At the r²SCAN level, Co2NiPt (space group I4/mmm) (-3% (100) biaxial strain, out-of-plane dimension fixed) (remark: without LO-TO splitting) shows a highest phonon wavenumber at q = 0 (without LO–TO splitting) of 292 cm⁻¹.
According to HSE, bismuth antimonide (space group R3m) (remark: without LO-TO splitting) has a highest phonon wavenumber at q = 0 (without LO–TO splitting) of 140 cm⁻¹.
At the HSE level, In4S2SeTe3 (space group P1) (+2% equibiaxial strain in (010)) (remark: without LO-TO splitting) shows a highest phonon wavenumber at q = 0 (without LO–TO splitting) of 343 cm⁻¹.
According to GGA-PBEsol, W2Mo2Si7Ge (space group I4mm) (remark: without LO-TO splitting) has a highest phonon wavenumber at q = 0 (without LO–TO splitting) of 432 cm⁻¹.
At the r²SCAN level, calcium monophosphide (space group P-6m2) (remark: without LO-TO splitting) shows a highest phonon wavenumber at q = 0 (without LO–TO splitting) of 332 cm⁻¹.
At the r2SCAN+D3(BJ)-ATM level, Cs3KPt2H4 (space group P-4m2) (remark: without LO-TO splitting) shows a highest phonon wavenumber at q = 0 (without LO–TO splitting) of 2016 cm⁻¹.
According to r²SCAN, AlB4N5 (space group R3m) (at a pressure of 20 GPa) (remark: without LO-TO splitting) has a highest phonon wavenumber at q = 0 (without LO–TO splitting) of 1325 cm⁻¹.
According to r²SCAN, Al3InP4 (space group I-42m) (remark: without LO-TO splitting) has a highest phonon wavenumber at q = 0 (without LO–TO splitting) of 448 cm⁻¹.